Computed values

Calculations on a titanium-for-hafnium substitution in m-HfO2 (net magnetization 0 μB (q = 0), 1 μB (q = -1)) with DD-r²SCAN (remark: the host also self-traps holes; such values missed their lab check) yield an emission width at 0 K (hole capture at charge -1) of 0.57 eV.
Calculations on rhodium at a substitutional site in Si (net magnetization 0 μB (q = +1), 1 μB (q = 0)) with DFT (r2SCAN) (remark: such values missed their lab check) yield an emission width at 0 K (hole capture at charge 0) of 0.11 eV.
With DFT (r2SCAN), we obtain for an osmium-for-silicon substitution in beta-Si3N4 (overall spin moment 2 μB when the defect charge is -4, 1 μB when it is -5, metastable arrangement when it is -4) (remark: one charge is never the lowest (negative U); an unsure charge correction; such values missed their lab check) an emission width at 0 K (electron capture at charge -4) of 0.52 eV and an emission width at 0 K (hole capture at charge -5) of 0.49 eV.
Calculations on a silicon monovacancy in 4H-SiC (at the k site of the Si sublattice, magnetization 3 μB (charge state -1) and 2 μB (charge state -2), metastable geometry in charge state -1) with HISS (remark: such values missed their lab check) yield an emission width at 0 K (hole capture at charge -2) of 0.42 eV.